Calculated properties

compound  symmetry  theory  result
8-MnP4  C2/c  DFT-r2SCAN  C$_{11}$ 309 GPa; C$_{12}$ 87.2 GPa; C$_{13}$ 43.5 GPa; C$_{22}$ 341 GPa; C$_{23}$ 33.9 GPa; C$_{33}$ 316 GPa
CuAuZnAl  F-43m  DFT-r2SCAN  V/N 14 A^3/atom
Cr2RhIr  Pmm2  DFT-r2SCAN  shear modulus μ 117 GPa; elastic modulus (E) 294 GPa; Poisson's ratio 0.26; calculated density 12.3 g/cc; B 203 GPa; universal elastic anisotropy index 0.31
monoclinic Fe$_2$Ba$_3$O$_8$  C2/m  DFT-HSE06  magnitude of the largest Fe magnetic moment within atomic spheres 2.30 Bohr magnetons; magnitude of the largest O magnetic moment within atomic spheres 0.11 Bohr magnetons